First-principles data

| Compound | Case | Method | Remark | Transition level above valence band of amorphous InGaZn4O7 (0/-2) [eV] |
|---|---|---|---|---|
| zinc on the hafnium site near the interface of a-HfO2 on a-InGaZn4O7 | 7-coordinated site (all O) in amorphous HfO2, 1.0 Å away from interface 2 | TASK | one site in one model; involves a charge at which the stack's own anions bond to each other; not converged with the cell's size; the same calculation in HSE06 missed its lab check | 0.74 |